- AlB2-type TiB2 [P6/mmm], dilute Al solute: r²SCAN heat of solution of Al on B's site 3.08 eV, heat of solution of Al on B's site at saturation 3.67 eV, change of volume by one atom of Al on B's site 11.6 Å³